formula; case; method; remark; result
amorphous TiO2 with 4.1 OH per nm²; reaction HfCp(NMe2)3 → Hf(C5H5)(NMe2)2* + NMe2* (HfCp(NMe2)3 = (cyclopentadienyl)tris(dimethylamido)hafnium), 1.46 nm² cell, gas at 10 Pa; transition-state theory on rev-vdW-DF2//r²SCAN+rVV10; "this method missed its lab check on sticking probabilities; a higher saddle may lie on the way; one patch of a glass that a learned potential made; the adsorbed molecule has a nearly broken bond; with estimated vibrations"; base-10 logarithm of the unimolecular rate constant from the adsorbed state in s⁻¹ at 250 °C 12.2
amorphous SiO2 with 4.1 OH per nm²; "reaction Ru(PhEt)(Et-chd) → Ru(PhEt)* + Et-chd (Ru(PhEt)(Et-chd) = (1-ethyl-1,4-cyclohexadiene)(ethylbenzene)ruthenium) at a full inhibitor layer of (dimethylamino)trimethylsilane (bound by SiMe3(NMe2) + H* → SiC3H9* + C2H7N; 2.8 per nm²), less one molecule per cell,, 1.45 nm² cell, gas at 10 Pa"; transition-state theory on HSE06-D3(BJ)//r²SCAN+rVV10; "not checked against measurements; from a constrained structure, not a true saddle; one patch of a glass that a learned potential made; the constraint may raise the top; the slab has a lower form; the top is only rough; with estimated vibrations"; base-10 logarithm of the unimolecular rate constant from the adsorbed state in s⁻¹ at 250 °C -16.5
a-HfO2 (6.7 OH/nm²); "reaction O-[C5H13O2Si]* + MoO2Cl2 → O-MoO2Cl* + [C5H13O2Si]Cl* at a full inhibitor layer of trimethoxy(propyl)silane (bound by Si(nPr)(OMe)3 + H* → SiC5H13O2* + CH4O; 2.5 per nm²), less one molecule per cell,, 1.19 nm² slab cell, gas phase at 10 Pa"; transition-state theory on rev-vdW-DF2//r²SCAN+rVV10; "not checked against measurements; one patch of a glass that a learned potential made; with estimated vibrations"; base-10 logarithm of the unimolecular rate constant from the adsorbed state in s⁻¹ at 400 °C 2.1
amorphous Si3N4, surface groups: 4.3 NH2/nm² + 4.3 NH/nm²; "reaction [C5HF6O2]* + MoCl5 → Cl* + [C5HF6O2]MoCl4 at a full inhibitor layer of hexafluoroacetylacetone (enol) (bound by Hhfac + NH2* → C5HO2F6* + NH3; 1.7 per nm²), 1.16 nm² slab cell, gas phase at 10 Pa"; transition-state theory on optB88-vdW//r²SCAN+rVV10; "not checked against measurements; a higher saddle may lie on the way; its edge-sharing tetrahedra may be unusually reactive; one patch of a glass that a learned potential made; the slab has a lower form; with estimated vibrations"; base-10 logarithm of the unimolecular rate constant from the adsorbed state in s⁻¹ at 400 °C -5.1